Q: What does r²SCAN+rVV10 give for PtCuSe2 in P21/m?
A: The density is 9.17 g/cm³, the energy above competing phases is 31 meV/atom, the cohesive energy is 4.22 eV/atom and the states at Fermi level is 0.20 per eV per atom.

Task: estimate the r²SCAN result for Y5B in R-3m.
Answer: density 4.55 g/cm³, energy above competing phases 50 meV/atom, cohesive energy 4.57 eV/atom and states at Fermi level 0.70 per eV per atom

Task: estimate the r²SCAN+U result for InNiO3 in Cmcm.
Answer: density 6.55 g/cm³, energy above competing phases 118 meV/atom and states at Fermi level 0.04 per eV per atom

Task: estimate the r²SCAN+rVV10 result for W2P5 in Pnma (no spin).
Answer: density 8.31 g/cm³, cohesive energy 5.19 eV/atom and states at Fermi level 0.372 per eV per atom

Task: estimate the r²SCAN result for Pt4Ni5Co10Ge in P4/mmm.
Answer: density 12.09 g/cm³, energy above competing phases 45 meV/atom, cohesive energy 4.95 eV/atom and states at Fermi level 0.77 per eV per atom

Task: estimate the r²SCAN+rVV10 result for BiIrCo2 in P-3.
Answer: density 13.26 g/cm³, energy above competing phases 151 meV/atom, cohesive energy 4.90 eV/atom and states at Fermi level 0.64 per eV per atom

Q: What does r²SCAN give for Mg3B2O6 in R-3c?
A: The density is 3.12 g/cm³, the energy above competing phases is 172 meV/atom and the cohesive energy is 5.85 eV/atom.
Measurements on Mg3B2O6 (kotoite, Pnnm) find a density of 3.11 g/cm³.

Q: What does r²SCAN+rVV10 give for Al8Pd3CoFe4 in I4/mmm?
A: The density is 6.60 g/cm³, the energy above competing phases is 34 meV/atom, the cohesive energy is 4.74 eV/atom and the states at Fermi level is 0.26 per eV per atom.

Q: What does r²SCAN+U give for VO in P42/mmc?
A: The density is 4.59 g/cm³ and the energy above competing phases is 358 meV/atom.
In experiments on VO (cubic, defect NaCl type, Fm-3m), the density is 5.76 g/cm³.

Q: What does r²SCAN+U give for NbGaCoO6 in C2?
A: The density is 5.45 g/cm³.

Q: What does r²SCAN give for PtY2Ge in Pmn21?
A: The density is 8.13 g/cm³, the energy above competing phases is 13 meV/atom, the cohesive energy is 5.64 eV/atom and the states at Fermi level is 0.11 per eV per atom.

Q: What does GGA-PBEsol give for CoRu2 in P-3m1?
A: The density is 11.54 g/cm³, the energy above competing phases is 71 meV/atom and the states at Fermi level is 0.88 per eV per atom.

Task: estimate the r²SCAN+U result for VInO3 in P63mc.
Answer: density 5.98 g/cm³ and energy above competing phases 91 meV/atom

Task: estimate the r²SCAN+U result for MnBa2F7 in P21/c.
Answer: density 4.37 g/cm³ and energy above competing phases 52 meV/atom

Q: What does r²SCAN give for Ga3ZnCo3 in Pnma?
A: The density is 8.63 g/cm³, the energy above competing phases is 13 meV/atom, the cohesive energy is 3.61 eV/atom and the states at Fermi level is 0.24 per eV per atom.

Q: What does r²SCAN give for W2Ge in P21/m?
A: The density is 13.31 g/cm³, the energy above competing phases is 102 meV/atom, the cohesive energy is 6.50 eV/atom and the states at Fermi level is 0.32 per eV per atom.

Task: estimate the r²SCAN result for Mn4MoTa in F-43m.
Answer: density 9.77 g/cm³, energy above competing phases 110 meV/atom, cohesive energy 4.38 eV/atom and states at Fermi level 1.03 per eV per atom

Task: estimate the r²SCAN result for CuPdMg in Imma.
Answer: density 7.00 g/cm³, energy above competing phases 112 meV/atom, cohesive energy 3.60 eV/atom and states at Fermi level 0.31 per eV per atom

Q: What does r²SCAN give for MoTi2Te4 in C2/m?
A: The density is 6.69 g/cm³, the energy above competing phases is 124 meV/atom, the cohesive energy is 4.02 eV/atom and the states at Fermi level is 0.36 per eV per atom.

Task: estimate the r²SCAN result for NbMoSn2 in Pmma.
Answer: density 6.95 g/cm³, energy above competing phases 63 meV/atom, cohesive energy 4.68 eV/atom and states at Fermi level 0.39 per eV per atom

Task: estimate the r²SCAN result for RhBa3Se5 in P63/mcm.
Answer: density 5.96 g/cm³, energy above competing phases 124 meV/atom, cohesive energy 4.33 eV/atom and states at Fermi level 0.07 per eV per atom

Q: What does r²SCAN+U+rVV10 give for Mn2CoS3 in I-42d?
A: The density is 3.51 g/cm³.

Q: What does r²SCAN+rVV10 give for Cu5ThSb3 in P63/mmc?
A: The density is 8.40 g/cm³, the energy above competing phases is 225 meV/atom, the cohesive energy is 4.03 eV/atom and the states at Fermi level is 0.34 per eV per atom.

Task: estimate the r²SCAN+rVV10 result for MoAl2Se4 in P63/mmc.
Answer: density 4.97 g/cm³, energy above competing phases 240 meV/atom and cohesive energy 4.11 eV/atom

Task: estimate the r²SCAN+rVV10 result for Ti2O7S in C2/m.
Answer: density 3.60 g/cm³, energy above competing phases 41 meV/atom and cohesive energy 5.85 eV/atom

Q: What does r²SCAN+rVV10 give for YCaTe2 in P63/mmc?
A: The density is 5.26 g/cm³, the energy above competing phases is 60 meV/atom, the cohesive energy is 4.58 eV/atom and the states at Fermi level is 0.31 per eV per atom.

Q: What does r²SCAN+U give for AlInCo2O6 in P212121?
A: The density is 6.32 g/cm³ and the energy above competing phases is 59 meV/atom.

Q: What does r²SCAN give for NbRuGaO6 in P21/c?
A: The density is 6.13 g/cm³, the energy above competing phases is 74 meV/atom and the cohesive energy is 5.66 eV/atom.

Task: estimate the r²SCAN result for Sr3NiZn2Sb4 in P-1.
Answer: density 5.48 g/cm³, energy above competing phases 50 meV/atom, cohesive energy 3.09 eV/atom and states at Fermi level 0.14 per eV per atom

Task: estimate the r²SCAN+U result for ZnNi2ZrO5 in P21/c.
Answer: density 6.11 g/cm³ and energy above competing phases 66 meV/atom

Q: What does r²SCAN give for Au2MnZr in P4/nmm?
A: The density is 12.25 g/cm³, the energy above competing phases is 108 meV/atom, the cohesive energy is 4.37 eV/atom and the states at Fermi level is 0.34 per eV per atom.

Task: estimate the GGA-PBEsol result for Os3UB in Pm-3m.
Answer: density 18.88 g/cm³, energy above competing phases 175 meV/atom and states at Fermi level 1.27 per eV per atom